{"compound": "MgSeO", "space_group": "R3", "system": "N substituting for O (site 2 of 2), 1 in 8", "method": "LAK", "net spin magnetic moment per cell [μ_B]": 1, "largest atomic spin magnetic moment [μ_B]": 0.243}
{"compound": "hexagonal close-packed ruthenium metal(10-10) slab", "system": "7.1 Å film", "method": "PBE", "surface energy γ [J m⁻²]": 2.96}
{"compound": "TiMo5", "space_group": "P2/m", "system": "(100) surface, 5.5 Å film", "method": "PBE", "mean density of states in a window of roughly ±0.2 eV centred on E_F [states/eV per atom]": 1.246}
{"compound": "CdCl2 (cadmium(II) chloride)", "space_group": "R-3m", "system": "two-dimensional structure, 3 layers", "method": "PBE+D3(BJ)", "cleavage energy E_cl [J m⁻²]": 0.20}
{"compound": "La2ScInO6", "space_group": "P2_1/c", "method": "r²SCAN", "remark": "doubtful: it includes the strain energy of another functional's geometry", "energy of mixing ΔE_mix (reference states: LaInO3 and LaScO3, both in space group Pnma) [meV atom⁻¹]": -1.086}
{"compound": "ScGaAl2P4(110) slab", "space_group": "P4/mmm", "system": "5.2 Å film", "method": "r²SCAN", "mean density of states in a window of roughly ±0.2 eV centred on E_F [states/eV per atom]": 0.200}
{"compound": "NbWS2Se2", "space_group": "P-6m2", "system": "neutral W-on-Nb antisite, 24-atom cell", "method": "PBE+D3(BJ)", "remark": "doubtful", "mean density of states in a window of roughly ±0.4 eV centred on E_F [states/eV per atom]": 0.317}
{"compound": "Ge3Si", "space_group": "P63mc", "method": "TPSS", "computed minimum vertical band gap [eV]": 0.248}
{"compound": "PdTe2", "space_group": "Pa-3", "system": "Cu substituting for Pd, 1 in 8", "method": "SevenNet-l3i5 (machine-learned potential)", "energy of substitution [eV]": 0.89}
{"compound": "Y3In2N5", "space_group": "R-3m", "system": "substitutional zinc on the indium site (Zn_In), 1 in 6", "method": "r²SCAN", "energy of substitution [eV]": 1.69}
{"compound": "ordered Mo0.25W0.75Se2", "system": "two-dimensional structure", "method": "LDA", "computed energy band gap [eV]": 1.58}
{"compound": "ordered NaO3I0.25Br0.75", "space_group": "R3", "method": "r²SCAN", "computed energy band gap [eV]": 4.59}
{"compound": "Ga2BSb3", "space_group": "Cc", "method": "PET-MAD-S 1.6 (machine-learned potential)", "cell volume per atom [A^3/atom]": 24.7}
{"compound": "Al2GeSiO7(010) slab", "space_group": "Cm", "system": "7.8 Å film", "method": "r²SCAN", "surface energy γ [J m⁻²]": 1.82}
{"compound": "D023 HfAl3", "space_group": "I4/mmm", "system": "(100) surface, 3.9 Å film", "method": "LDA", "surface energy γ [J m⁻²]": 1.97}
{"compound": "MnP-type NiSi", "space_group": "Pnma", "system": "(001) surface, 5.5 Å film", "method": "PBE", "workfunction [eV]": 4.38, "experiment": "NiSi (Pnma): work function = 4.82 eV"}
{"compound": "CoAuInBi", "space_group": "Pmn2_1", "method": "PET-OMat-S (machine-learned potential)", "remark": "doubtful: it relaxed to a cell whose proportions differ from the given one's by over 8%", "softest optical mode frequency at q = 0 (negative if unstable) [cm⁻¹]": 41.32}
{"compound": "RhSi", "space_group": "P21/c", "system": "(001) surface, 7.7 Å film", "method": "RPBE", "mean density of states in a window of roughly ±0.2 eV centred on E_F [states/eV per atom]": 0.393}
{"compound": "HfC (hafnium monocarbide)", "system": "film, in (001) orientation,, about 12 Å thick, with Nb for the outermost Hf", "method": "PBE", "mean density of states in a window of roughly ±0.2 eV centred on E_F [states/eV per atom]": 0.168}
{"compound": "ordered Ga0.2Al0.8As(100) slab", "space_group": "Imm2", "system": "8.1 Å film", "method": "PBE", "CBM depth below vacuum [eV]": 4.09}
{"compound": "willemite-II trisilicon tetranitride", "system": "neutral nitrogen vacancy (V_N), 28-atom cell", "method": "RPBE", "net spin magnetic moment per cell [μ_B]": 1, "largest atomic spin magnetic moment [μ_B]": 0.106}
{"compound": "4H-carborundum(10-10) slab", "system": "5.3 Å film, hydrogen-capped", "method": "HSE06@PBE", "computed minimum vertical band gap [eV]": 4.226, "experiment": "bulk SiC (cubic, F-43m): smallest direct gap = 6.0 eV (300 K)"}
{"compound": "CsKNO8Br", "space_group": "F222", "method": "WC", "remark": "doubtful: the average over energy may be far from the value at the Fermi level itself, and can even change the other way", "mean density of states in a window of roughly ±0.4 eV centred on E_F [states/eV per atom]": 0.635}
{"compound": "CaNiZnP2", "space_group": "I-4m2", "system": "(100) surface, 3.9 Å film", "method": "PET-OMat-S (machine-learned potential)", "surface energy γ [J m⁻²]": 0.65}